Calculated properties

| formula | symmetry | functional | mean free path of electrons at 300 K in r2SCAN [nm] |
|---|---|---|---|
| Hf₃Te₂ | I4/mmm, #139 | phonons alone in r2SCAN, at 300 K | 5.5 |